Computed values

With DFT-HSE06, we obtain for v_{Si}–Bi_{Si} in Si-I (q = -1, S = 1, approx. C3v) a net spin on all the Bi atoms of 0.01 electrons and a net spin on all the Si atoms of 1.99 electrons.

Calculations on C_{Ge}–Bi_{Ge} in diamond-cubic Ge (approximately trigonal (C_3v) centre, charge q = 0, spin state S = 1/2, lattice constants from experiment) with r2SCAN on HSE06 geometries yield a net spin on all the Bi atoms of 0.05 electrons, a net spin on all the C atoms of 0.35 electrons and a net spin on all the Ge atoms of 0.60 electrons.